Computed values

Y3CTe (Cmcm), (100) surface, 7.6 Å film by HSE06 (remark: doubtful: it includes the strain energy of another functional's geometry) -> E_surf 1.17 J/m2
vanadium palladium nickel germanide (VPd2NiGe2) (P21/m, No. 11), (100) surface, 12.4 Å slab by HSE06 (remark: doubtful: it includes the strain energy of another functional's geometry) -> E_surf 0.94 J/m2
ScTeSe (Cmcm, No. 63), (010) surface, 7.2 Å slab by r²SCAN+rVV10 -> E_surf 0.81 J/m2
Cr-Al compound Cr5Al (P4/mmm, No. 123), (110) surface, 4.1 Å slab by MACE-MPA-0 (machine-learned potential) -> E_surf 2.31 J/m2
potassium lanthanum niobium oxide (KLaNb2O6) (I-42m, No. 121), (100) surface, 11.3 Å slab by MACE-MPA-0 (machine-learned potential) -> E_surf 0.70 J/m2
La2AsTe (P4/mmm, No. 123), (110) surface, 6.3 Å slab by r2SCAN -> E_surf 0.52 J/m2
Ag-Cu compound AgCu7 (P4/mmm, No. 123), (110) surface, 5.5 Å slab by LDA (remark: doubtful: it includes the strain energy of another functional's geometry) -> E_surf 2.06 J/m2
Ba2SrSeO6 (Fm-3m, No. 225), (110) surface, 5.9 Å slab by r2SCAN -> E_surf 1.11 J/m2
Sr-Au-Ag-Zn compound SrAu2AgZn2 (P-3m1, No. 164), (10-10) surface, 7.7 Å slab by r2SCAN -> E_surf 1.03 J/m2
Y2Pd6B (R-3m), (0001) surface, 13.9 Å film by r2SCAN -> E_surf 1.36 J/m2
Co-Pt-Cu compound Co2Pt3Cu (P4/mmm, No. 123), (101) surface, 10.4 Å slab by r2SCAN (remark: doubtful: it includes the strain energy of another functional's geometry) -> E_surf 2.03 J/m2
vanadium gold aluminum carbide (V4AuAlC2) (P-6m2, No. 187), (11-20) surface, 7.2 Å slab by r2SCAN -> E_surf 2.81 J/m2
Zn5SSe3Te (R3m), (11-20) surface, 4.0 Å film by r2SCAN -> E_surf 0.30 J/m2
molybdenum nickel boride (MoNiB2) (P21/m, No. 11), (010) surface, 4.5 Å slab by r²SCAN+rVV10 -> E_surf 3.56 J/m2
calcium tungsten nitride (Ca2W2N5) (C2/m, No. 12), (001) surface, 5.7 Å slab by HSE06 (remark: doubtful: it includes the strain energy of another functional's geometry) -> E_surf 0.86 J/m2
MgPbSnSe3 (P3m1), (11-20) surface, 8.3 Å film by PET-OMAD-S (machine-learned potential) -> E_surf 0.35 J/m2
Mo-Ru-Ni compound MoRu2Ni (Imm2, No. 44), (100) surface, 5.4 Å slab by PBEsol -> E_surf 3.08 J/m2
ytterbium copper silicide (YbCu2Si2) (I4/mmm, No. 139), (100) surface, 3.9 Å slab by SevenNet-l3i5 (machine-learned potential) -> E_surf 1.13 J/m2
SrAg2SbAs (P4/nmm, No. 129), (100) surface, 4.6 Å slab by PBEsol -> E_surf 0.63 J/m2
Sc-Pd-Au-Ga compound Sc4Pd2AuGa (R-3m, No. 166), (10-10) surface, 6.7 Å slab by HSE06 (remark: doubtful: it includes the strain energy of another functional's geometry) -> E_surf 1.41 J/m2
zirconium gold arsenide (Zr4AuAs) (P4/mcc, No. 124), (101) surface, 6.3 Å slab by HSE12s+SOC (remark: doubtful: it includes the strain energy of another functional's geometry) -> E_surf 1.70 J/m2
HfPtSi2 (Pmn21), (010) surface, 11.4 Å film by LDA (remark: doubtful: it includes the strain energy of another functional's geometry) -> E_surf 2.00 J/m2
ordered In0.6Al0.4P0.6Sb0.4 (Cm, No. 8), (010) surface, 8.4 Å slab by vdW-DF2 (remark: doubtful: it includes the strain energy of another functional's geometry) -> E_surf 0.49 J/m2
Ti-Co-Ga compound Ti2Co3Ga (P-3m1, No. 164), (10-10) surface, 10.6 Å slab by PBEsol -> E_surf 2.51 J/m2
MgSc2Pd3 (P4/mmm), (101) surface, 9.3 Å film by PBEsol -> E_surf 1.72 J/m2
cubic dimagnesium germanide, (110) surface, 13.5 Å slab by HSE06 (remark: doubtful: it includes the strain energy of another functional's geometry) -> E_surf 0.81 J/m2
Ca-Mg-Ga compound CaMg5Ga2 (Immm, No. 71), (010) surface, 12.6 Å slab by SevenNet-0 (machine-learned potential) -> E_surf 0.52 J/m2
Ta-W-Mo compound Ta3W2Mo (Cmmm, No. 65), (010) surface, 20.3 Å slab by HSE06 (remark: doubtful: it includes the strain energy of another functional's geometry) -> E_surf 3.09 J/m2
Sr-Au-Zn-Ga compound SrAu2ZnGa (I-4m2, No. 119), (100) surface, 10.7 Å slab by r2SCAN -> E_surf 0.93 J/m2
K3VO4 (tripotassium orthovanadate) (I-42m, No. 121), (100) surface, 5.6 Å slab by r2SCAN -> E_surf 0.29 J/m2
hafnium tantalum silicide (Hf2Ta3Si4) (P21/c, No. 14), (100) surface, 12.8 Å slab by HISS (remark: doubtful: it includes the strain energy of another functional's geometry) -> E_surf 2.14 J/m2
Sr-Ca compound Sr8Ca (I4/mmm, No. 139), (001) surface, 11.8 Å slab by BEEF-vdW (remark: doubtful: it includes the strain energy of another functional's geometry) -> E_surf 0.39 J/m2